Computed values

a-InGaZnO4, In atom (bonded to 6 O; 3.77 Å from the defect) at an O vacancy holding one H (charge +1; as H on metal; the missing O was bonded to 3 In and 1 Zn; nearest metals Zn at 1.8 Å, In at 2.2 Å, In at 2.3 Å, In at 2.5 Å and Zn at 3.0 Å) by LAK on r2SCAN geometries (remark: such values missed their lab check, which had only other elements; a learned potential made the glass) => ¹¹⁵In quadrupolar coupling constant C_Q -277 MHz